First-principles data

Formula & Space group & Theory & Remark & Result \\
\hline
R-3m LiPb(11-20)/Fm-3m lithium bromide (100) junction, lattice match 2 & - & r²SCAN+rVV10 & this method failed a lab check: work of separation & separation work 0.234 J m⁻² \\
Pt3Nb deposited on amorphous zirconia & - & r²SCAN with HSE06 band edges & a learned potential made the glass; doubtful & p-type barrier height 3.26 eV \\
Fm-3m magnesium selenide (100)/Fm-3m lithium fluoride (100) junction & - & r²SCAN+rVV10 & - & separation work 0.389 J m⁻²; shortest interatomic distance across the interface 2.21 Å; dipole potential step across the interface 2.02 eV \\
Pm-3m ScPt(110) on P42/mnm SnO2(110), fit 3 & - & r²SCAN+rVV10 & - & shortest interatomic distance across the interface 2.20 Å; dipole potential step across the interface -1.93 eV \\
P63mc aluminum nitride (10-10)/Pca21 hafnium oxide (100) junction & - & r²SCAN+rVV10 & - & separation work 2.35 J m⁻²; shortest interatomic distance across the interface 1.79 Å; dipole potential step across the interface -0.596 eV \\
cubic Ti6Ga2N & #225 & DFT (r2SCAN) & the magnetic order is undecided & net spin moment 0.11 μB per atom \\
F-43m cadmium telluride (110) on a R-3m cadmium chloride (0001) substrate & - & r²SCAN+rVV10 with HSE06 band edges & - & VBO (CdTe − CdCl2) 3.34 eV; CBO (CdTe − CdCl2) -0.228 eV \\
I4/mmm In(101) on R3c Ag3AsSe3(11-20) & - & r²SCAN+rVV10 & - & shortest interatomic distance across the interface 2.78 Å; dipole potential step across the interface -0.933 eV \\
I41/a silver pertechnetate (101)/C2/m indium germanate (010) junction & - & r²SCAN+rVV10 & - & separation work 0.837 J m⁻²; shortest interatomic distance across the interface 2.14 Å; dipole potential step across the interface -0.212 eV \\
P4/nmm HfSiS(001)/Fm-3m barium selenide (100) junction & - & r²SCAN+rVV10 & - & shortest interatomic distance across the interface 3.43 Å; dipole potential step across the interface 0.453 eV \\
osmium(0001)–lanthanum indate (001) interface & - & r²SCAN+rVV10 & - & interface distance d_int 1.49 Å \\
bilayer As2S3 (space group 2) & - & r²SCAN+rVV10 & - & interfacial work of separation 0.257 J m⁻²; in-plane interlayer spring constant per unit area (k_∥) 8.76 GPa/nm; interlayer gap measured between outermost atom centers 2.41 Å \\